1. nickel dioxide, nanosheet, bilayer, 0° twist, O atop Ni: TASK electron affinity 6.95 eV
2. SrH2S2, nanosheet, bilayer, 0° twist, H atop S: rVV10 electron affinity 1.80 eV
3. CrSCl, sheet, two layers, turned 180°, Cl over Cr: r²SCAN+rVV10 (remark: doubtful) electron affinity 5.68 eV
4. GaInSSe2, nanosheet, parallel-stacked bilayer, Se on top of Se: LAK (remark: doubtful: the smearing may have much effect on the result) electron affinity 3.72 eV
5. NbS2H, nanosheet, bilayer, 0° twist, S atop H: TASK electron affinity 4.10 eV
6. Sb2SSe2, sheet, two layers, parallel, Se over S: MGGAC electron affinity 4.72 eV
7. TlCaSCl, nanosheet: HSE12s (remark: doubtful) electron affinity 4.08 eV
8. Po2Bi2S, nanosheet, bilayer, 0° twist, Po atop S: PBEsol+D3 electron affinity 4.49 eV